## Ni5HfO4(BO3)2 (Pnma)
r2SCAN+U results
shear modulus: 80.6 GPa
modulus of elasticity: 211 GPa

## ReNi3Li3O8 (#166)
r2SCAN+U results
computed minimum direct band gap: 1.33 eV

## Ga2AgNaO4 (#82)
r2SCAN+rVV10 results
total magnetic moment per atom: 0.00 μ_B/atom

## ScAgS2 (#1), no spin
DFT-r2SCAN results
ρ: 4.32 g/cm³
E_coh per atom: 4.62 eV/atom

## delafossite ScAgO2 (#166)
DFT-r2SCAN results
computed minimum direct band gap: 3.26 eV

## V2NaO4 (#62)
r2SCANh results
formation energy from the elements: -2.65 eV/atom

## Bi3Sn3Au2Mg (#160)
DFT-r2SCAN results
formation energy from the elements: -0.11 eV/atom

## USi2B2 (C2/m)
DFT-r2SCAN results
highest magnetic moment on any atom: 1.56 μ_B
magnetization: 0.00 T
unsigned degree of spin polarisation at E_F: 0.0 %
energy change from FM to the most stable non-FM ordering: -111.4 meV per magnetic atom

## ScBC (#194)
DFT-r2SCAN results
ρ: 4.20 g/cm³
energy relative to the most stable decomposition products: 45 meV/atom
E_coh per atom: 6.60 eV/atom
density of states at the Fermi level: 0.12 per eV per atom

## TlVO3 (Pbcm)
DFT-r2SCAN results
volume per atom: 16.7 A^3/atom

## GaV2Cl7 (R-3)
r2SCAN+rVV10 results
formation energy from the elements: -1.58 eV/atom

## ZnLi2O2 (#137)
r2SCANh results
computed band gap E_g: 4.05 eV